Simulation summary

Rh2Ir [Immm] by DFT (r2SCAN) → energy width of the hyperbolic regime 0.00 eV, C*_ab 3, lightness L* 92, CIELAB red–green component -1, CIELAB b* 2, plasma energy (minimum over polarisation directions) 8.14 eV